CdHg3MgSe5 [Imm2, orthorhombic], under 3 GPa / B3LYP (remark: doubtful) / optical extinction coefficient at a wavelength of 589 nm 0.488
HfV3Al2C2 [P3m1, trigonal] / PET-OMAD-S (machine-learned potential) / Hill shear modulus 109.2 GPa / Hill Young's modulus EH 265.7 GPa / C11 286.1 GPa / C12 78.17 GPa / C13 96.71 GPa / C33 289.8 GPa
CuGaSiTe4 [I-4, tetragonal] / DFT (r2SCAN) / mh* (harmonic average over directions) 0.284 m_0 / Hill shear modulus 22.00 GPa / Hill Young's modulus EH 55.01 GPa / C11 56.74 GPa / C12 19.62 GPa
inverse perovskite Sc3InN, under 6 GPa / LAK / density of states within about 0.2 eV of the Fermi energy 0.478 states/eV per atom
VWS3Se [P3m1, trigonal] / LAK (remark: doubtful: it includes the strain energy of another functional's geometry) / heat of formation -0.83 eV per atom
C2H12F6N6Ti [C2/m, monoclinic], under 8 GPa / sX-LDA / computed min. direct gap 3.819 eV
InCu2SnBi [C2/m] / MACE-MPA-0 (machine-learned potential) / mean atomic volume 22.7 Å^3/atom
C4H5N3O2 [P1, triclinic], under 6 GPa / r2SCAN+D3(BJ)-ATM / mh* (harmonic average over directions) 1.436 m_0
W2CrSe4Te2 [P3m1] / HSE03 / computed min. direct gap 1.010 eV
SrIn [Cmcm] / HSE12s / computed VBM–CBM gap 0.00 eV
ordered AlAs0.75Sb0.25 [P-4m2, tetragonal] / DFT (r2SCAN) / onset of the high-absorption region (α ≥ 10/μm) 2.920 eV / spectral reflectance at 589 nm 30.05 % / refractive index at 589 nm 3.426 / optical extinction coefficient at a wavelength of 589 nm 0.055 / refractive index at 193 nm 1.213 / optical extinction coefficient at a wavelength of 193 nm 2.597
ordered Mg0.75Cd0.25O [Cmmm, orthorhombic] / DFT-PBEsol / heat of formation -2.28 eV per atom
NaBeSb [P4/nmm, tetragonal] / TASK / mh* (harmonic average over directions) 0.290 m_0
Mn2Mo2Cr3Ru [Pmmm, orthorhombic] / WC (remark: doubtful) / net spin moment 0.41 μB per atom
TaIrNi2 [P4/mmm], on the lattice of TaCoNi2 / BLYP / net spin moment 0.00 μB per atom
Cu2ZnSiS2Se2 [Fmm2, orthorhombic], under 12 GPa / hybrid DFT (HSE06) / mean atomic volume 17.5 Å^3/atom